First-principles data

crystal & symmetry & case & theory & remark & result \\
\hline
Nb1 Rh1 Zr2 & P4/mmm & - & OFR2 & - & density of states within about 0.2 eV of the Fermi level 1.027 states/eV per atom; mean Fermi velocity 3.381 10⁵ m/s \\
LaNi2SbN & Cmcm & - & hybrid DFT (HSE06) & - & density of states within about 0.2 eV of the Fermi level 0.439 states/eV per atom \\
Zr2Ga & P63/mmc & (11-20) surface, 9.6 Å film & DFT (r2SCAN) & - & density of states within about 0.2 eV of the Fermi level 1.022 states/eV per atom \\
Ag2 Cu1 Mg1 & I-4m2 & - & v2-sregTM & - & density of states within about 0.2 eV of the Fermi level 0.295 states/eV per atom; mean Fermi velocity 12.12 10⁵ m/s \\
In2 Ir2 La1(100) surface & I4/mmm & 6.4 Å thick & DFT (r2SCAN) & - & density of states within about 0.2 eV of the Fermi level 0.759 states/eV per atom \\
Sc4PdAg3 & P4/mmm & - & hybrid DFT (HSE06) & - & density of states within about 0.2 eV of the Fermi level 0.628 states/eV per atom \\
Cu1 Rh5(010) surface & C2/m & 7.5 Å thick & r²SCAN+D3(BJ)-ATM & - & density of states within about 0.2 eV of the Fermi level 1.656 states/eV per atom \\
Co2 Si1 Zn1 & - & (110) slab, ca. 11 Å thick, in the ordered crystal's own setting & hybrid DFT (HSE06) & - & density of states within about 0.2 eV of the Fermi level 0.325 states/eV per atom \\
Ag1 Hf2 Zn2(100) surface & P4/mbm & 10.0 Å thick & hybrid DFT (HSE06) & - & density of states within about 0.2 eV of the Fermi level 0.518 states/eV per atom \\
Co1 Ga1 Mn1 Rh1(110) surface & F-43m & 6.2 Å thick & DFT (PBEsol) & - & density of states within about 0.2 eV of the Fermi level 0.870 states/eV per atom; spin polarisation near the Fermi level 10.43 %; largest spin moment on one atom 3.564 μB \\
C2 Hf3 N3 Ti2(010) surface & Imm2 & 4.5 Å thick & DFT (LDA) & doubtful & density of states within about 0.2 eV of the Fermi level 0.277 states/eV per atom \\
YbZnPb & - & (10-10) film, about 8 Å thick, with Li for the outermost Zn & DFT (r2SCAN) & doubtful & density of states within about 0.2 eV of the Fermi level 0.625 states/eV per atom \\